{"compound": "gas-phase dissociation Hf(SiH3)(NMe2)3 → Hf(SiH3)(NMe2)2 + NMe2", "method": "r²SCAN-D4//ωB97X-D3(BJ)", "remark": "not checked against measurements", "bond dissociation energy at 0 K [eV]": 4.14}
{"compound": "the gas-phase dissociation GaMe2(nBu) → GaMe2 + nBu", "method": "CCSD(T)//ωB97X-D3(BJ)", "remark": "not checked against measurements", "bond dissociation energy at 0 K [eV]": 3.14}
{"compound": "gas-phase dissociation Cu(nacnac)(NCMe) → Cu(nacnac) + MeCN", "system": "NCMe: acetonitrile, nacnac: N,N'-dimethyl-2,4-pentanediiminato", "method": "r²SCAN-D4//ωB97X-D3(BJ)", "remark": "not checked against measurements", "bond dissociation energy at 0 K [eV]": 1.29}
{"compound": "loss of CO from FeI₂(CO)₂ to give FeI₂(CO) in the gas phase", "method": "CCSD(T)//ωB97X-D3(BJ)", "remark": "not checked against measurements; a ground state's spin is unsure", "bond dissociation energy at 0 K [eV]": 0.65}
{"compound": "gas-phase dissociation MoCpF2 → MoCpF + F", "method": "CCSD(T)//ωB97X-D3(BJ)", "remark": "not checked against measurements; a ground state's spin is unsure", "bond dissociation energy at 0 K [eV]": 4.75}
{"compound": "gas-phase dissociation BMe2(NiPr2) → BMe(NiPr2) + CH3", "method": "r²SCAN-D4//ωB97X-D3(BJ)", "remark": "not checked against measurements", "bond dissociation energy at 0 K [eV]": 3.84}
{"compound": "gas-phase dissociation YCl₃(thf) → YCl₂(thf) + Cl", "system": "thf: tetrahydrofuran", "method": "ωB97M-V//ωB97X-D3(BJ)", "remark": "not checked against measurements", "bond dissociation energy at 0 K [eV]": 5.73}
{"compound": "gas-phase dissociation P(SMe)3 → P(SMe)2 + SMe", "method": "PBE0-D3(BJ)//ωB97X-D3(BJ)", "remark": "not checked against measurements", "bond dissociation energy at 0 K [eV]": 2.58}
{"compound": "the gas-phase dissociation WOF4(AsH3) → WF4(AsH3) + O", "method": "CCSD(T)//ωB97X-D3(BJ)", "remark": "not checked against measurements; some of this molecule's thresholds have a large triples correction", "bond dissociation energy at 0 K [eV]": 7.29}
{"compound": "gas-phase dissociation GeMe3Et → GeMe3 + C2H5", "method": "CCSD(T)//ωB97X-D3(BJ)", "remark": "not checked against measurements", "bond dissociation energy at 0 K [eV]": 3.35}
{"compound": "gas-phase dissociation CoH(iPr-amd) → Co(iPr-amd) + H", "system": "iPr-amd: N,N'-diisopropylacetamidinato", "method": "B2GP-PLYP-D3(BJ)//ωB97X-D3(BJ)", "remark": "not checked against measurements; spin-contaminated; an electronic state is unsure", "bond dissociation energy at 0 K [eV]": 3.42}
{"compound": "the gas-phase dissociation NbCl5(NHMe2) → NbCl4(NHMe2) + Cl", "method": "B2GP-PLYP-D3(BJ)//ωB97X-D3(BJ)", "remark": "not checked against measurements", "bond dissociation energy at 0 K [eV]": 3.02}
{"compound": "vapor-phase elimination of atomic F from MoF₂Cl₄ to give MoFCl₄", "method": "CCSD(T)//ωB97X-D3(BJ)", "remark": "not checked against measurements; some of this molecule's thresholds have a large triples correction", "bond dissociation energy at 0 K [eV]": 2.91}
{"compound": "the gas-phase dissociation P(OH)(OiPr)2 → P(OH)(OiPr) + OiPr", "method": "ωB97M-V//ωB97X-D3(BJ)", "remark": "not checked against measurements", "bond dissociation energy at 0 K [eV]": 4.08}
{"compound": "gas-phase dissociation Ir(NMe2)2 → Ir(NMe2) + NMe2", "method": "CCSD(T)//ωB97X-D3(BJ)", "remark": "not checked against measurements", "bond dissociation energy at 0 K [eV]": 3.61}
{"compound": "the gas-phase dissociation TeH(hmds) → TeH + hmds", "system": "hmds: bis(trimethylsilyl)amido", "method": "B2GP-PLYP-D3(BJ)//ωB97X-D3(BJ)", "remark": "not checked against measurements", "bond dissociation energy at 0 K [eV]": 2.41}
{"compound": "the gas-phase dissociation AcOnBu → CH3C(O)OCH2 + nPr", "system": "parent molecule: butyl acetate", "method": "CCSD(T)//ωB97X-D3(BJ)", "remark": "not checked against measurements; a structure keeps a stray imaginary mode", "bond dissociation energy at 0 K [eV]": 3.79}
{"compound": "gas-phase dissociation Pt(MeCp)Me2(NH2) → Pt(MeCp)Me2 + NH2", "method": "PBE0-D3(BJ)//ωB97X-D3(BJ)", "remark": "not checked against measurements", "bond dissociation energy at 0 K [eV]": 2.07}
{"compound": "gas-phase dissociation Cu(acac)(py) → Cu(acac) + pyridine", "system": "acac: acetylacetonato, py: pyridine", "method": "r²SCAN-D4//ωB97X-D3(BJ)", "remark": "not checked against measurements", "bond dissociation energy at 0 K [eV]": 1.56}
{"compound": "gas-phase dissociation AlCl2(NEt2) → AlCl2 + NEt2", "method": "CCSD(T)//ωB97X-D3(BJ)", "remark": "not checked against measurements", "bond dissociation energy at 0 K [eV]": 4.05}
{"compound": "the gas-phase dissociation VEt4 → VEt3 + C2H5", "method": "PBE0-D3(BJ)//ωB97X-D3(BJ)", "remark": "not checked against measurements", "bond dissociation energy at 0 K [eV]": 1.92}